Simulation summary

1. Ca3Pd9B2Bi (space group P-3m1): DFT (r2SCAN) Bi 6p orbital occupancy per atom 3.9, band center ε_6p − EF of occupied Bi states -2.99 eV